Simulation summary

| Formula | Space group | Case | Functional | Remark | Result |
|---|---|---|---|---|---|
| MgNiSn₂O₆ | R3 | - | r2SCAN+rVV10 | - | magnetic moment per atom 0.20 μ_B/atom |
| BaMgAg₂As₂O₈ | P3̄ | - | HSE06 | - | calculated minimum vertical band gap 4.090 eV |
| Nb3C4 | Immm | - | HSE06 | without LO-TO splitting | highest optical phonon frequency at Γ 1394 cm-1 |
| GaBN₂ | P3m1 | - | DSH | - | calculated minimum vertical band gap 5.231 eV |
| 6R-TaS₂ | - | +3.6% shear strain between [11-20] and [0001] | TM | - | D(E) averaged from about 0.2 eV below to about 0.2 eV above EF 0.576 states/eV per atom |
| BAl₄P₄As | R3m | - | PBEsol | - | cell volume per atom 19.2 Å3/atom |
| ZrTi₂Pt₃Si₃ | P3m1 | +2% biaxial strain in the (0001) plane, other dimensions held | HSE06 | - | calculated energy gap 1.65 eV |
| CeAu₄ZnGa | I4̄m2 | - | PBEsol | - | magnetic moment per atom 0.07 μ_B/atom |
| MgHgZn₂Te₄ | Amm2 | -2% biaxial strain in the (010) plane | HSE06 | - | largest Mg–ligand distance in the first coordination shell 2.772 angstrom; strain along the (010) plane normal 1.668 % |
| Na₂SrBe₂F₈ | R3̄m | - | HSE06 | - | me* 0.56 mₑ |
| Na₃SbSe₄ | I4̄3m | on the lattice of Na3SbS4 | HSE06 | - | calculated energy gap 1.61 eV |
| In3GaSe3S | Cm | -2% biaxial strain in the (100) plane | HSE06+D3 | - | calculated minimum vertical band gap 1.908 eV; ΔE vs. the undeformed cell 6.872 meV per atom; avg. in-plane stress (+ = tension) -2.056 GPa |